FeAg (P4/mmm) / PBE / net magnetic moment μ 1.4 μ_B/atom
GeScSbS4 (I-4m2) / PBE / calculated min. direct gap 0.372 eV
VPd2Pb (Fm-3m), on the lattice of VNi2Pb / PBE / nearest-neighbor distance averaged over all atoms 2.673 Å / avg. NN distance at the Pd site (8 neighbors) 2.673 Å
ordered Mg<sub>0.5</sub>Cd<sub>0.25</sub>Zn<sub>0.25</sub>O (P3m1), at 6 GPa / PBE+U (remark: without LO-TO splitting) / highest-frequency Γ mode without LO–TO splitting 640 cm-1
CoCu (Pm-3m) / PBE / calculated E<sub>gap</sub> 0.0 eV
SnCdSe<sub>2</sub>, two-dimensional structure, +3% uniaxial strain along a shortest lattice vector, other dimensions held / PBEsol / harmonic average of the effective mass of holes over crystal directions 0.662 m0 / strain energy E<sub>s</sub> 3.532 meV atom⁻¹ / uniaxial stress (tension positive) 0.721 N/m
ordered PtGe<sub>0.25</sub>Si<sub>0.75</sub> (P2<sub>1</sub>/m) / PBEsol / average volume per atom 15 Å^3/atom
TiMoAlC (P-3m1), at 4 GPa / PBEsol / near-Fermi-level density of states (DOS, window half-width ≈ 0.2 eV) 0.302 states/eV per atom
lead monoxide (PbO) (P4<sub>2</sub>/mmc) / PBEsol / elastic stiffness c11 96.41 GPa / elastic stiffness c12 17.43 GPa / elastic stiffness c13 57.58 GPa / elastic stiffness c33 172.0 GPa / elastic stiffness c44 19.28 GPa / Hill-averaged shear modulus G<sub>H</sub> 12.48 GPa
TaWCN (Pmm2), +2% biaxial strain in the (001) plane / TPSS / near-Fermi-level density of states (DOS, window half-width ≈ 0.2 eV) 0.067 states/eV per atom
Ga6N5P (Cm), +4.5% uniaxial strain along [010], other dimensions held / PBEsol / strain energy E<sub>s</sub> 20.90 meV atom⁻¹ / uniaxial stress σ (positive in tension) 11.47 GPa
In3GaP2As2 (Cm) / PBE / average volume per atom 27 Å^3/atom
VSiC<sub>2</sub> (P3m1), spins alternating (10-11) planes / PBE / average volume per atom 11 Å^3/atom
cobalt digermanide (CoGe<sub>2</sub>) (Cmce) / LDA (VWN) / near-Fermi-level density of states (DOS, window half-width ≈ 0.4 eV) 0.418 states/eV per atom
ordered Mg<sub>0.25</sub>Cd<sub>0.25</sub>Zn<sub>0.5</sub>O (P3m1) / PBEsol / lowest zone-centre optic mode frequency (negative when imaginary) 47.16 cm-1
Nowotny–Juza lithium zinc phosphide, +1% uniaxial strain along [001] / PBEsol (remark: doubtful) / uniaxial stress σ (positive in tension) 1.166 GPa
ordered W<sub>0.5</sub>Mo<sub>0.5</sub>SeTe (P-6m2), +2.4% biaxial strain in the (0001) plane / PBEsol0 / calculated min. direct gap 1.687 eV
rock-salt TaC (Fm-3m), +3% uniaxial strain along [001] / revPBE / calculated E<sub>gap</sub> 0.0 eV
SiS2-type beryllium dichloride / rev-vdW-DF2 / harmonic average of the effective mass of holes over crystal directions 2.873 m0
NaBiO2 (P4mm) / HSE06 / calculated E<sub>gap</sub> 2.0 eV
Ga<sub>6</sub>Se<sub>7</sub> (P2<sub>1</sub>/m) / PBEsol / lattice constant a 8.785 Å / cell parameter along the b axis 3.825 Å / c lattice constant 16.59 Å / crystal density 5.870 g/cm³ / nearest-neighbor distance averaged over all atoms 2.545 Å / conventional-cell β 99.78 degrees
HfSnSe<sub>4</sub> (P-3m1) / optB88-vdW / elastic stiffness c33 32.98 GPa / elastic stiffness c44 7.94 GPa
strontium zirconium oxide (SrZrO<sub>3</sub>) (Imma) / PBEsol / calculated E<sub>gap</sub> 3.6 eV
B1 zirconium mononitride, +3% biaxial strain in the (001) plane / PBE / crystal density 6.872 g/cm³ / nearest-neighbor distance averaged over all atoms 2.269 Å / shortest Zr–neighbor distance in the first coordination shell 2.269 Å / maximum first-shell bond length around zirconium 2.367 Å / strain along the (001) plane normal -1.258 % [experiment: unstrained ZrN (B1, Fm-3m): density = 7.3 g/cm³ (X-ray)]